First-principles data

We ran transition-state theory on HSE06-D3(BJ)//r2SCAN+rVV10 on the reaction O-Sn(OMe)3* + H2O → O-Sn(OH)(OMe)2* + MeOH (co-reactant's ligand exchange; following O-H* + Sn(OMe)4 → O-Sn(OMe)3* + MeOH; the grafted Sn is bonded to one O and one OH of the surface) on (101)-oriented alpha-cristobalite SiO₂ with a silanol number of 4.9 OH/nm2 (all single silanols) (periodic cell with a 1.63 nm² cross section) (remark: r2SCAN+rVV10 missed its lab check on barriers; the products lie above the transition state) and found that its log10 of the rate constant (s⁻¹) for reaction from the adsorbed state at 100 °C is 8.1, its log10 of the rate constant (s⁻¹) for reaction from the adsorbed state at 200 °C is 9.2, its log10 of the rate constant (s⁻¹) for reaction from the adsorbed state at 300 °C is 9.9 and its log10 of the rate constant (s⁻¹) for reaction from the adsorbed state at 400 °C is 10.4.